Calculated properties

At the r2SCAN+rVV10 level, the Sr₂GaSbS₅ (100) surface in Pnma, orthorhombic shows a surface energy σ of 0.41 J/m2.